{"compound": "AgCl₆IrK₂", "space_group": "P3̄m1, trigonal", "method": "LDA", "calculated smallest valence-to-conduction band gap at the same k-point [eV]": 1.843}
{"compound": "BeHg4SSe4", "space_group": "R3m", "method": "HSE06", "calculated smallest valence-to-conduction band gap at the same k-point [eV]": 0.327, "harmonic average of the effective mass of holes over crystal directions [m0]": 0.094}